Calculated properties

At the HSE06 level, a Ge dopant on a C site (Ge$_\text{C}$) (next to 6 Ti) in hafnium titanium gallium carbide HfTiGaC (P$\bar{3}$m1) (1 in every 8 substituted) shows a density of states within about 0.4 eV of the Fermi level of 0.288 states/eV per atom.
At the HSE06 level, the Ru-Co-Al compound RuCoAl (F$\bar{4}$3m) shows a density of states within about 0.4 eV of the Fermi level of 0.527 states/eV per atom, a spin polarisation near the Fermi level of -37.84 % and a largest spin moment on one atom of 2.154 μB.
According to LDA, a Ca dopant on a Mg site (Ca$_\text{Mg}$) (site 1 of 2) in Mg-W-Pt compound Mg$_3$WPt$_{12}$ (P4/mmm) (1 in every 6 substituted) has a density of states within about 0.4 eV of the Fermi level of 0.688 states/eV per atom.
At the rev-vdW-DF2 level, the Ti-Nb-Al compound TiNbAl$_2$ (P4/mmm) shows a density of states within about 0.4 eV of the Fermi level of 0.632 states/eV per atom.
According to HSE06, the rubidium lithium cadmium fluoride Rb$_2$LiCdF$_6$ (Fm$\bar{3}$m) (remark: doubtful: the average over energy may be far from the value at the Fermi level itself, and can even change the other way) has a density of states within about 0.4 eV of the Fermi level of 0.426 states/eV per atom.
According to HSE06, the palladium gold bismuth antimonide Pd$_3$AuBi$_2$Sb$_6$ (R$\bar{3}$) has a density of states within about 0.4 eV of the Fermi level of 0.325 states/eV per atom.
According to HSE06, a neutral Se-on-P antisite (site 1 of 2) in La4SbP2Se (P2/m) (32-atom cell) has a density of states within about 0.4 eV of the Fermi level of 0.280 states/eV per atom.
At the r2SCAN level, a Ba dopant on a Sr site (Ba$_\text{Sr}$) in strontium copper chromium arsenide SrCuCrAs$_2$ (I$\bar{4}$m2) (1 in every 5 substituted) shows a density of states within about 0.4 eV of the Fermi level of 0.376 states/eV per atom, a spin polarisation near the Fermi level of 92.46 %, a net spin moment of the cell of 15 μB and a largest spin moment on one atom of 3.206 μB.
At the HSE06 level, the Ta-Mn-Cd compound TaMn$_4$Cd (F$\bar{4}$3m) shows a density of states within about 0.4 eV of the Fermi level of 0.394 states/eV per atom, a spin polarisation near the Fermi level of -3.86 % and a largest spin moment on one atom of 3.574 μB.
At the r2SCAN+SOC level, a neutral Ba-site vacancy (V$_\text{Ba}$) in Ba-Zn-Al compound Ba$_2$ZnAl$_7$ (P$\bar{4}$m2) (supercell size: 40 atoms) shows a density of states within about 0.4 eV of the Fermi level of 0.334 states/eV per atom.
According to r2SCAN, the Ca-Mg-Ir compound CaMg$_4$Ir (Pmma) has a density of states within about 0.4 eV of the Fermi level of 0.476 states/eV per atom.
At the r2SCAN level, P substituting for C (site 1 of 5) in WSi4C5 (R3m) (20% P) (remark: doubtful: the average over energy may be far from the value at the Fermi level itself, and can even change the other way) shows a density of states within about 0.4 eV of the Fermi level of 0.174 states/eV per atom.
At the r2SCAN level, the platinum silver boride Pt$_2$AgB (P2$_1$/m) shows a density of states within about 0.4 eV of the Fermi level of 0.245 states/eV per atom.
According to r2SCAN, BaNi4Ga6 (P-6m2) has a density of states within about 0.4 eV of the Fermi level of 0.394 states/eV per atom.
According to HSEsol, a Pt dopant on an Au site (Pt$_\text{Au}$) in Ba-Au-Ga compound BaAu$_3$Ga$_2$ (P6/mmm) (1 in every 18 substituted) has a density of states within about 0.4 eV of the Fermi level of 0.370 states/eV per atom.
At the PBEsol level, the chromium manganese sulfide CrMn$_3$S$_6$ (R$\bar{3}$) shows a density of states within about 0.4 eV of the Fermi level of 0.575 states/eV per atom, a spin polarisation near the Fermi level of -15.08 % and a largest spin moment on one atom of 2.324 μB.